Computed values

[HSE06] SiO2/Si(001) (model 2), Si dangling bond (backed by three Si, a model of the Pb1 centre) with added H near the interface, located in Si, interface 2 at a distance of 1.1 Å (remark: one site in one model; a lower structure may be missing; this method missed its lab check): binding energy (positive if bound) relative to a free H atom (charge 0 before and after) = 3.30 eV, binding energy (positive if bound) relative to a free H atom (Fermi level at the VBM of Si) = 3.25 eV, binding energy (positive if bound) relative to a free H atom (Fermi level at mid-gap of Si) = 3.30 eV, binding energy (positive if bound) relative to a free H atom (Fermi level at the CBM of Si) = 3.30 eV
[rev-vdW-DF2] adsorbed HCN on the aluminum-terminated (001) surface of θ-phase CuAl2 precovered by 8.2 nitrogen atoms per square nanometer, lateral cell area: 1.46 nm² (remark: the surface itself rearranges; the layer rearranges into a higher form than its reference, and a lower one may exist; the layer has a lower arrangement that the search missed; the search may have missed a lower arrangement of the layer; may include a further rebuilding of the surface): net Bader charge on the adsorbate = -1.82 e, work function change on adsorption = -0.17 eV, highest harmonic wavenumber of the adsorbate = 2848 cm-1
[r2SCAN+rVV10] Si(111), with one Cl on each top Si atom, etch step F(g) → F (on the site's own Si), with none of the surface's bonds parted (the first reaction of F• near the Si-Si back bond of (*Si)3SiCl), 1.15 nm² cell (remark: its electronic state is in doubt; the etchant has already bound at the start; the saddle may be that of another motion): zero-point correction to the activation barrier (from the start of the path) = -0.03 eV, zero-point correction to the transition-state energy (relative to the separated reactants) = 0.03 eV
[HSE06] cubic Y2O3 (Ia-3, cubic), substitutional iron on the yttrium site, charge +2, spin 3/2, on the Y site with 6 O at a mean 2.28 Å, about S6 symmetry, nucleus: Y with 6 O at 2.21 to 2.42 Å, 3.47 Å from the atom with the most spin, mean of 6 alike: net spin on the atom (in its Voronoi cell) = 0.004 electrons, net s spin on the atom (in its PAW sphere) = 0.001 electrons, net p spin on the atom (in its PAW sphere) = 0.004 electrons, net d spin on the atom (in its PAW sphere) = 0.003 electrons
[r²SCAN] amorphous gallium-zinc oxide (1:2 Ga:Zn), Zn atom (bonded to 4 O; 3.96 Å from the defect) at an O vacancy (charge +2; the missing O was bonded to 1 Ga and 2 Zn; nearest metals Zn at 1.7 Å, Ga at 2.6 Å, Zn at 3.1 Å, Zn at 3.2 Å and Ga at 3.3 Å) (remark: such values missed their lab check; a learned potential made the glass; the sign means little, as η is near 1): quadrupole coupling C_Q of ⁶⁷Zn = 15.1 MHz, field-gradient asymmetry η = 0.92
[ωB97M-V/SMD//B3LYP-D4] F⁻ attack on SiF3-C(SiH3)3 (a cluster representing SiC or SiCO) with Si–C cleavage in water, 3 additional explicit water molecules, 1 M etchant, associative mechanism (remark: this method missed its lab check; rough, as its top isn't a saddle): Gibbs energy barrier at 25 °C (largest rise from the reactants or any minimum reached first) = 94.0 kJ/mol, log10 of the Eyring rate per bond in s⁻¹ (25 °C, 1 mol/L of etchant) = -3.7, log10 of the second-order Eyring rate constant per bond in L mol⁻¹ s⁻¹ (25 °C, dilute limit) = -0.3
[HSE06] A-type La2O3, substitutional tin on the lanthanum site, total magnetic moment 0 μB for q = +1 and 1 μB for q = 0, metastable configuration at q = +1 (remark: one charge is never the lowest (negative U); the host also self-traps holes; such values missed their lab check): emission width at 0 K (hole capture at charge 0) = 0.47 eV
[r2SCAN+rVV10//rev-vdW-DF2] adsorbed Cl atom on the Si-terminated (110) surface of Mo3Si carrying 5.9 preadsorbed Si per nm², lateral cell area: 1.35 nm² (remark: the same calculation in rev-vdW-DF2 missed its lab check on clean surfaces): adsorption energy (negative if bound) = -2.85 eV, change in adsorption energy from the clean surface (positive if weaker) = 0.50 eV